Calculated properties

- Ir(C2H4)2Cp adsorbed on Ir(211) precovered with 5.5 H per nm², surface cell area 1.82 nm²: optB88-vdW//rev-vdW-DF2 (remark: the same calculation in rev-vdW-DF2 missed its lab check on clean surfaces) formation energy (against Ir(C2H4)2Cp(g)) -2.87 eV, change in adsorption energy from the clean surface (positive if weaker) 1.87 eV
- an O vacancy near the interface of amorphous Al2O3 on SnO(001), 0.8 Å into the amorphous Al2O3 from interface 2, at a site bonded to 2 Al, Fermi level at the VBM of SnO, against O2 molecules: HISS (remark: one site in one model; includes a wider rearrangement of the stack; not converged with the cell's size; a lower structure may be missing; not checked against measurements) formation energy (charge +2) 5.93 eV
- Si vacancy near the SiO2/Si0.75Ge0.25(001) interface (Si0.75Ge0.25 strained to Si), 3.5 Å inside Si0.75Ge0.25 measured from interface 1, 1 Ge + 3 Si first neighbours, Fermi energy at the top of the Si0.75Ge0.25 valence band, μ_Si referenced to Si: hybrid DFT (HSE06) (remark: one site in one model; the defect moves or rebonds away from this site; not checked against measurements) formation energy (charge +2) 4.32 eV
- Si vacancy near the interface of nitrided SiO2 on the polar faces of 4H-SiC, 3.2 Å into the 4H-SiC from interface 1, the Si face, (0001), of 4H-SiC against nitrided SiO2, at a site bonded to 4 C, Fermi level at the VBM of 4H-SiC, against Si: HISS (remark: one site in one model; the defect moves or rebonds away from this site; a broken-symmetry spin state; not checked against measurements) formation energy (charge 0) 7.30 eV
- CH2CH on Al-terminated NiAl(100): RPBE//rev-vdW-DF2 (remark: the same calculation in rev-vdW-DF2 missed its lab check) formation energy (against CH4(g) and H2(g)) 1.85 eV
- hydrogen adatom on fluorine-precovered rhodium (111) (9.9 × 10¹⁴ F atoms/cm²), surface cell area 1.01 nm²: RPBE//rev-vdW-DF2 (remark: the same calculation in rev-vdW-DF2 missed its lab check on clean surfaces) formation energy (against H2(g)) -0.19 eV, change in adsorption energy from the clean surface (positive if weaker) 0.18 eV
- interstitial H near the interface of nitrided SiO2 on Si(110), position 5.1 Å into a-SiO2 from interface 2, 1 O nearest neighbours at charge +1, 1 Si nearest neighbours at charge -1, EF at the top of the Si valence band, chemical potential set by H2 molecules: hybrid DFT (HSE06) (remark: one site in one model; its depth differs with its charge; not checked against measurements) formation energy (charge +1) 0.57 eV, formation energy (charge -1) 2.14 eV
- COOH adsorbed on Ru(10-15) precovered with 1.8 (EtCp) per nm², 1.69 nm² cell: RPBE//rev-vdW-DF2 (remark: the same calculation in rev-vdW-DF2 missed its lab check on clean surfaces) formation energy (against H2O(g), CH4(g) and H2(g)) 1.56 eV
- interstitial H defect in the near-interface region of an amorphous SiO2/monolayer MoS2 stack, 0.4 Å into the monolayer MoS2 from interface 2, bonded to 1 O at charge +1, bonded to 1 S at charge -1, Fermi level at the VBM of monolayer MoS2, against H2 molecules: HSE06+D3(BJ) (remark: one site in one model; its depth differs with its charge; not checked against measurements) formation energy (charge +1) -0.11 eV
- CH2* on Si-terminated NiSi2(111) precovered with 15.6 Si*/nm², surface cell area 1.15 nm²: r2SCAN+rVV10//rev-vdW-DF2 (remark: the same calculation in rev-vdW-DF2 missed its lab check on clean surfaces; the surface itself rearranges; an adsorbed state may be short-lived) formation energy (against CH4(g) and H2(g)) 1.14 eV, change in adsorption energy from the clean surface (positive if weaker) 0.00 eV
- SiCl on Si-terminated tetragonal WSi2(112) with 12.1 preadsorbed O atoms per nm², surface cell area 1.24 nm²: r2SCAN+rVV10//rev-vdW-DF2 (remark: the same calculation in rev-vdW-DF2 missed its lab check on clean surfaces; the surface itself rearranges; the layer rearranges into a higher form than its reference, and a lower one may exist; an adsorbed state may be short-lived; may include a further rebuilding of the surface) formation energy (against SiH4(g), HCl(g) and H2(g)) -0.88 eV, change in adsorption energy from the clean surface (positive if weaker) 0.28 eV
- near-interface V_In in a pseudomorphic In0.5Ga0.5As/InP(001) heterostructure, 6.7 Å into the InP from interface 1, at a site bonded to 4 P, Fermi level at the VBM of In0.5Ga0.5As, against tetragonal In: hybrid DFT (HSE06) (remark: one site in one model; the defect moves or rebonds away from this site; not converged with the cell's size; a hybrid's energy for a metal is a doubtful reference; not checked against measurements) formation energy (charge -1) 4.67 eV
- SiH2I on Si-terminated tetragonal MoSi2(112) with 6.5 preadsorbed Br atoms per nm², surface cell area 1.24 nm²: RPBE//rev-vdW-DF2 (remark: the same calculation in rev-vdW-DF2 missed its lab check on clean surfaces; the surface itself rearranges; the layer has a lower arrangement that the search missed) formation energy (against SiH4(g), HI(g) and H2(g)) 0.47 eV, change in adsorption energy from the clean surface (positive if weaker) 1.60 eV
- substitutional chlorine impurity (Cl_O) in low-density (5.53 g cm⁻³) amorphous InGaZnO4, replacing O at a site with unrelaxed neighbours Zn at 2.07 Å, In at 2.09 Å, In at 2.15 Å, Zn at 2.17 Å, Fermi level set at the CBM, relative to ½Cl2 and ½O2 reservoirs: DD-PBE0 (remark: a learned potential made the glass; not checked against measurements; one site in one model; includes a lasting rearrangement of the glass) formation energy (charge +1) 2.10 eV
- CH3CH(CH2)CH3 adsorbed on Al/Ru-terminated RuAl(110): RPBE//rev-vdW-DF2 (remark: the same calculation in rev-vdW-DF2 missed its lab check) formation energy (against CH4(g) and H2(g)) 3.30 eV
- atomic H adsorbed on Al/Co-terminated CoAl(110) precovered with 6.6 H per nm², 0.91 nm² cell: rev-vdW-DF2 (remark: this method missed its lab check on clean surfaces) formation energy (against H2(g)) -0.60 eV, change in adsorption energy from the clean surface (positive if weaker) 0.14 eV
- ring fragment cyclo[C(CH)CCCHCH] on Al-terminated D0_23-ZrAl3(110): r2SCAN+rVV10//rev-vdW-DF2 (remark: the same calculation in rev-vdW-DF2 missed its lab check) formation energy (against CH4(g) and H2(g)) 8.03 eV
- O_i near the a-Al2O3/a-InGaZn4O7 interface, depth 0.1 Å from interface 1 into amorphous Al2O3, bonded to 2 O (charge +2), to 2 Al + 3 Zn (charge -2), EF at VBM(a-InGaZn4O7), relative to gas-phase O2 molecules: hybrid DFT (HSE06) (remark: one site in one model; the defect moves or rebonds away from this site; not converged with the cell's size; not checked against measurements) formation energy (charge -1) 2.77 eV
- atomic H adsorbed on Ru/Si-terminated CsCl-type RuSi(110) precovered with 8.2 CH3 per nm², surface cell area 0.97 nm²: rev-vdW-DF2 (remark: this method missed its lab check on clean surfaces; the surface itself rearranges) formation energy (against H2(g)) -0.13 eV, change in adsorption energy from the clean surface (positive if weaker) 0.10 eV
- adsorbed CH2CC on θ-CuAl2(101) with mixed Al/Cu termination: r2SCAN+rVV10//rev-vdW-DF2 (remark: the same calculation in rev-vdW-DF2 missed its lab check) formation energy (against CH4(g) and H2(g)) 4.73 eV
- Hf(NH)Br3 adsorbed on Hf/N-terminated HfN(100): RPBE//rev-vdW-DF2 (remark: the same calculation in rev-vdW-DF2 missed its lab check) formation energy (against Hf(s), HBr(g), NH3(g) and H2(g)) -7.39 eV
- interstitial fluorine in amorphous gallium zinc oxide (Ga:Zn = 1:2), site where it relaxes to a fluoride ion in the -1 charge state, d(F–Ga) = 1.92 Å, d(F–Zn) = 2.25, 2.31 Å, EF = EC, μ_F = ½E(F2): hybrid DFT (HSE06) (remark: a learned potential made the glass; not checked against measurements; one site in one model; includes a lasting rearrangement of the glass) formation energy (charge -1) -3.07 eV
- SiI2N(C(CH3)(NCH(CH3)2))(CH(CH3)2) adsorbate on the Co/Si-terminated CoSi2(110) slab: optB88-vdW//rev-vdW-DF2 (remark: the same calculation in rev-vdW-DF2 missed its lab check) formation energy (against CH4(g), NH3(g), SiH4(g), HI(g) and H2(g)) 2.47 eV
- H interstitial near the Ge(001) interface with SiO2, position 1.0 Å into a-SiO2 from interface 2, 1 O nearest neighbours at charge +1, 1 Ge nearest neighbours at charge -1, EF at the top of the Ge valence band, chemical potential set by H2 molecules: HISS (remark: one site in one model; its rebonding leaves an atom further out short of a bond; its depth differs with its charge; not checked against measurements) formation energy (charge -1) 1.62 eV
- atomic O on O-precovered Mo(321) (10.8 O/nm²), surface cell area 1.67 nm²: RPBE//rev-vdW-DF2 (remark: the same calculation in rev-vdW-DF2 missed its lab check on clean surfaces) formation energy (against H2O(g) and H2(g)) -0.59 eV
- atomic H adsorbed on Si-terminated Mo3Si(110) precovered with 11.8 N per nm², 1.35 nm² cell: optB88-vdW//rev-vdW-DF2 (remark: the same calculation in rev-vdW-DF2 missed its lab check on clean surfaces; the surface itself rearranges; the layer rearranges into a higher form than its reference, and a lower one may exist; the layer has a lower arrangement that the search missed; may include a further rebuilding of the surface) formation energy (against H2(g)) -1.17 eV, change in adsorption energy from the clean surface (positive if weaker) -1.15 eV
- O_i near the a-HfO2/a-InGaZn4O7 interface, 2.4 Å from interface 1 on the a-HfO2 side, q = +2: 3 Hf + 1 O neighbours, q = -2: 4 Hf neighbours, EF = E_VBM(a-InGaZn4O7), O2 molecule as reference: HISS (remark: one site in one model; the defect moves or rebonds away from this site; not checked against measurements) formation energy (charge +2) -2.87 eV, formation energy (charge 0) 0.50 eV
- cyclo[CCHCHCHCH] adsorbed on Si-terminated IrSi(011) (axes b < a < c) precovered with 15.3 Si per nm², surface cell area 1.57 nm²: RPBE//rev-vdW-DF2 (remark: the same calculation in rev-vdW-DF2 missed its lab check on clean surfaces; the surface itself rearranges; an adsorbed state may be short-lived; the layer is metastable) formation energy (against CH4(g) and H2(g)) 6.45 eV, change in adsorption energy from the clean surface (positive if weaker) -0.56 eV
- Ni(CH3N(CH2)CH2CH2N(CH3)CH3)Cl2 adsorbed on Ni2Al3(10-11) terminated by a layer of Al atoms: r2SCAN+rVV10//rev-vdW-DF2 (remark: the same calculation in rev-vdW-DF2 missed its lab check) formation energy (against Ni(s), CH4(g), NH3(g), HCl(g) and H2(g)) 0.81 eV
- adsorbed SiH3SiH2 on Si-terminated TaSi2(10-12) carrying 9.2 pre-adsorbed Cl per nm², surface cell area 1.53 nm²: r2SCAN+rVV10//rev-vdW-DF2 (remark: the same calculation in rev-vdW-DF2 missed its lab check on clean surfaces; the surface itself rearranges; the layer rearranges into a higher form than its reference, and a lower one may exist; the layer has a lower arrangement that the search missed; may include a further rebuilding of the surface; the layer is metastable) formation energy (against SiH4(g) and H2(g)) 0.63 eV
- Ge on Si's site near the interface of HfO2/SiO2 on Si(001), 0.2 Å into the amorphous HfO2 from interface 2, the first interface of SiO2 with HfO2, at a site bonded to 4 O, Fermi level at the VBM of Si, against Ge and Si: hybrid DFT (HSE06) (remark: one site in one model; not checked against measurements) formation energy (charge 0) 3.76 eV
- In replacing Hf near the interface of an amorphous HfO2 layer on amorphous In2O3, 2.2 Å into amorphous HfO2 from interface 1, site bonded to 6 O, EF at the VBM of amorphous In2O3, vs tetragonal In and hcp Hf: hybrid DFT (HSE06) (remark: one site in one model; a hybrid's energy for a metal is a doubtful reference; not checked against measurements) formation energy (charge +1) 5.52 eV, formation energy (charge 0) 7.42 eV, formation energy (charge -1) 8.50 eV